compound & system & theory & remark & result \\
\hline
the aqueous cleavage of the Si-O bond of SiF3-OSiH3 (a cluster model of SiO2) by F⁻ & 2 further explicit waters, etchant at 1 mol/L, associative path & ωB97M-V/C-PCM//B3LYP-D4 & this method missed its lab check & Gibbs energy of the product complex relative to the separated reactants (25 °C) -38.2 kJ/mol \\
RhCl(PF3)2* dissociation to Rh(PF3)2* + Cl* on Al/Rh(111) with 11.4 Al atoms/nm² & A = 1.57 nm² & harmonic transition-state theory on rev-vdW-DF2 & this method missed its lab check on clean surfaces' barriers; the surface itself rearranges; counts from the reactant's rearranged layer; the top may be too high, as its layer is in a higher form than the reactant's; the search may have missed a lower arrangement of the layer; may be too fast, as any rise to the separated fragments isn't counted & log10 of the reaction probability per collision from the gas (300 °C) 0.0 \\